Calculated properties

With r²SCAN, we obtain for Sc5Ni2Bi (space group I4/mcm) a Fermi-level DOS projected onto Sc 3d orbitals (per eV per Sc atom) of 0.99, a Fermi-level DOS projected onto Ni 3d orbitals (per eV per Ni atom) of 0.30, a Fermi-level DOS projected onto Bi 6s orbitals (per eV per Bi atom) of 0.012 and a Fermi-level DOS projected onto Bi 6p orbitals (per eV per Bi atom) of 0.16.
With r2SCAN + SOC, we obtain for Fe3 Ga4 Hf2 (space group Fmmm) a magnetic anisotropy constant K of 1.12 MJ/m³, a magneto-crystalline anisotropy energy E_MCA of 0.31 meV per magnetic atom, an anisotropy field of 6.3 T, a dimensionless magnetic hardness (κ) of 2.67 and a theoretical limit of the magnetic energy product (BH)_max of 39 kJ/m³.